Computed values

r²SCAN with HSE06 band edges predicts that a Ni$_{Cu}$ center in Cu$_{2}$BiLaO$_{2}$Se$_{2}$ (P4mm) has an E$_{ZPL}$ (hole capture, initial charge 0) of 0.84 eV, a reorganisation energy λ for hole capture by a centre of charge 0 of 0.26 eV, a mean phonon energy ħω for hole capture at q = 0 of 18 meV, a lower bound on the HR factor for hole capture at charge 0 of 14.2, a classical barrier for nonradiative hole capture in charge state 0 of 0.33 eV and a vertical emission energy for radiative hole capture by the 0 state of 0.58 eV.